DFT results

## elementary step RuCl4* + B* → RuCl3* + BCl* on Ru(0001)
rev-vdW-DF2 results
remark: the saddle is only one stage's, and another may be higher; DFT didn't follow the whole path
Ru-Cl distance in the transition state (breaking bond): 2.51 Å
Cl-B distance in the transition state (forming bond): 2.12 Å
magnitude of the transition state's imaginary frequency (rigid slab): 85 cm-1
net Bader charge on the adsorbate in the transition state: -0.97 e
zero-point correction to the forward barrier: -0.02 eV